Computed values

HSE06 on r2SCAN+rVV10 geometries predicts that a substrate-free Hf0.5Zr0.5O2 film 8 cation layers thick, cut parallel to the (-101) plane of the monoclinic P21/c crystal (Hf and Zr in alternate planes, at +1.5% biaxial strain, bare) (remark: this method missed its lab check; the k-mesh can miss a band edge) has an E_vac − E_VBM(bulk) averaged over both surfaces of 7.27 eV.

one-shot HSE06 on r2SCAN+rVV10 orbitals and geometries predicts that a T-phase (P42/nmc) HfO2 (001) film with 6 layers of metal ions and vacuum on both sides (indexed on a 3.6 × 3.6 × 5.2 Å cell, 1×2 cell, bare) (remark: this method missed its lab check; it may have no barrier to the lower form; only metastable; the k-mesh can miss a band edge) has an E_vac − E_VBM(bulk) averaged over both surfaces of 9.04 eV.

HSE06 on r2SCAN+rVV10 geometries predicts that a substrate-free ZrO2 film with a thickness of 6 cation layers, cut parallel to the (100) plane of the polar Pca21 crystal (polar axis c, with 1 × (O replaced by NH) on each face per 26 Å² cell) (remark: not checked against measurements; sensitive to the arrangement of H; the k-mesh can miss a band edge) has an IP (average of both sides) of 6.27 eV, a χ (mean of both faces) of 2.28 eV and a computed band gap E_g (counting any surface states) of 4.0 eV.

r2SCAN+rVV10 gives a free-standing (101) film of 5 cation layers cut from rutile (P42/mnm) TiO2 (bare) (remark: the same calculation in HSE06 missed its lab check; the k-mesh can miss a band edge) an E_vac − E_VBM(bulk) averaged over both surfaces of 6.79 eV.

HSE06 on r2SCAN+rVV10 geometries predicts that a wurtzite GaN (0001) slab model (space group P63mc, 3 cation layers, no substrate) (2×2 cell, with 3 × (F⁻ added on the positive face and H⁺ added on the negative face) per 35 Å² cell) (remark: this method missed its lab check; sensitive to the arrangement of H; the k-mesh can miss a band edge) has a bulk-referenced IP on the positive side of the polarization of 8.03 eV and an ionisation energy from the bulk band edge (polarisation's negative face) of 4.83 eV.